Calculations on Cu$_2$ZrTe$_3$ [C2/m] with r2SCAN+rVV10 yield a volume-specific absorption cross-section σ$_{abs}$/V of a small sphere in H₂O (400–700 nm) of 11 μm²/μm³ and a volume-specific absorption cross-section σ$_{abs}$/V of a small sphere in H₂O (700–1350 nm) of 2.7 μm²/μm³.

Calculations on TaCoZn [Cmcm] with r2SCAN yield a volume-specific absorption cross-section σ$_{abs}$/V of a small sphere in H₂O (400–700 nm) of 11 μm²/μm³ and a volume-specific absorption cross-section σ$_{abs}$/V of a small sphere in H₂O (700–1350 nm) of 4.6 μm²/μm³.

Calculations on La$_3$Mg$_7$Ir$_4$ [C2/m] with r2SCAN yield a volume-specific absorption cross-section σ$_{abs}$/V of a small sphere in H₂O (400–700 nm) of 16 μm²/μm³ and a volume-specific absorption cross-section σ$_{abs}$/V of a small sphere in H₂O (700–1350 nm) of 5.1 μm²/μm³.

With r2SCAN, we obtain for La$_2$Ni$_4$Ga$_3$Al [P-4m2] a volume-specific absorption cross-section σ$_{abs}$/V of a small sphere in H₂O (400–700 nm) of 21 μm²/μm³ and a volume-specific absorption cross-section σ$_{abs}$/V of a small sphere in H₂O (700–1350 nm) of 5.7 μm²/μm³.

With r2SCAN, we obtain for Ti$_2$MoSn [P4/mmm] a volume-specific absorption cross-section σ$_{abs}$/V of a small sphere in H₂O (400–700 nm) of 11 μm²/μm³ and a volume-specific absorption cross-section σ$_{abs}$/V of a small sphere in H₂O (700–1350 nm) of 3.9 μm²/μm³.

With r2SCAN, we obtain for Ca$_2$MgZnN [P4/mmm] a volume-specific absorption cross-section σ$_{abs}$/V of a small sphere in H₂O (400–700 nm) of 24 μm²/μm³ and a volume-specific absorption cross-section σ$_{abs}$/V of a small sphere in H₂O (700–1350 nm) of 17 μm²/μm³.

With r2SCAN, we obtain for Ni$_4$AuIn [F-43m] a volume-specific absorption cross-section σ$_{abs}$/V of a small sphere in H₂O (400–700 nm) of 23 μm²/μm³ and a volume-specific absorption cross-section σ$_{abs}$/V of a small sphere in H₂O (700–1350 nm) of 4.4 μm²/μm³.

With r2SCAN, we obtain for TaVCrRu [P4mm] a volume-specific absorption cross-section σ$_{abs}$/V of a small sphere in H₂O (400–700 nm) of 8.6 μm²/μm³ and a volume-specific absorption cross-section σ$_{abs}$/V of a small sphere in H₂O (700–1350 nm) of 2.7 μm²/μm³.

Calculations on CaMgPd$_2$Ga$_2$ [P-3m1] with r2SCAN yield a volume-specific absorption cross-section σ$_{abs}$/V of a small sphere in H₂O (400–700 nm) of 33 μm²/μm³ and a volume-specific absorption cross-section σ$_{abs}$/V of a small sphere in H₂O (700–1350 nm) of 3.3 μm²/μm³.

With r2SCAN, we obtain for Sr$_3$Pt$_3$Al [Cmcm] a volume-specific absorption cross-section σ$_{abs}$/V of a small sphere in H₂O (400–700 nm) of 28 μm²/μm³ and a volume-specific absorption cross-section σ$_{abs}$/V of a small sphere in H₂O (700–1350 nm) of 7.4 μm²/μm³.

With r2SCAN, we obtain for Nb$_2$Ni$_3$Ir$_3$ [Pmmm] a volume-specific absorption cross-section σ$_{abs}$/V of a small sphere in H₂O (400–700 nm) of 7.1 μm²/μm³ and a volume-specific absorption cross-section σ$_{abs}$/V of a small sphere in H₂O (700–1350 nm) of 2.5 μm²/μm³.

With r2SCAN, we obtain for Ni$_8$As$_2$P [Immm] a volume-specific absorption cross-section σ$_{abs}$/V of a small sphere in H₂O (400–700 nm) of 19 μm²/μm³ and a volume-specific absorption cross-section σ$_{abs}$/V of a small sphere in H₂O (700–1350 nm) of 4.5 μm²/μm³.

Calculations on LaNi$_4$Sn$_2$ [I4/mcm] with r2SCAN yield a volume-specific absorption cross-section σ$_{abs}$/V of a small sphere in H₂O (400–700 nm) of 16 μm²/μm³ and a volume-specific absorption cross-section σ$_{abs}$/V of a small sphere in H₂O (700–1350 nm) of 6.1 μm²/μm³.

With r2SCAN+rVV10, we obtain for La$_5$PtTe$_4$ [I4/mmm] a volume-specific absorption cross-section σ$_{abs}$/V of a small sphere in H₂O (400–700 nm) of 11 μm²/μm³ and a volume-specific absorption cross-section σ$_{abs}$/V of a small sphere in H₂O (700–1350 nm) of 18 μm²/μm³.

Calculations on Pd$_6$AlSe$_2$ [I4mm] with r2SCAN yield a volume-specific absorption cross-section σ$_{abs}$/V of a small sphere in H₂O (400–700 nm) of 19 μm²/μm³ and a volume-specific absorption cross-section σ$_{abs}$/V of a small sphere in H₂O (700–1350 nm) of 3.5 μm²/μm³.

Calculations on Y$_2$Rh$_3$IrGa$_4$ [P-4m2] with r2SCAN yield a volume-specific absorption cross-section σ$_{abs}$/V of a small sphere in H₂O (400–700 nm) of 18 μm²/μm³ and a volume-specific absorption cross-section σ$_{abs}$/V of a small sphere in H₂O (700–1350 nm) of 5.1 μm²/μm³.